DFT results

Calculations on a neutral O vacancy in NaBiTi2O6 [R3] with r2SCAN meta-GGA yield a formation energy of a vacancy of the most electronegative species of 4.71 eV and a change in net magnetic moment per vacancy of 0.00 μ_B.